- am-In2O3, In atom (bonded to 6 O; 2.73 Å from the defect) at interstitial H (charge +1; as a hydroxyl; nearest metals In at 2.5 Å, In at 2.6 Å, In at 2.7 Å, In at 2.7 Å and In at 2.7 Å): LAK on r²SCAN geometries (remark: such values missed their lab check, which had only other elements; a learned potential made the glass) ¹¹⁵In C_Q 354 MHz